Crystal & Case & Method & Remark & Molybdenum 3d5/2 electron binding energy below the Fermi level after calibration against a single experimental peak [eV] & Binding energy offset of the molybdenum 3d5/2 photoemission peak from the substrate's own peak [eV] \\
\hline
Mo(110) surface with a 1/2 ML (2×1) oxygen overlayer in threefold sites & surface Mo atom (bonded to O and 10 Mo, and to O and C of the adsorbate; 1.2 Å below the adsorbate-free surface's top heavy atom; one of 2 alike) beside intact adsorbed CoCp(CO)2, adsorbate coverage of 0.89 per nm² & PBEsol ΔSCF on r2SCAN+rVV10 geometries & its lab check passed, but had no case like this & 228.14 & 0.24 \\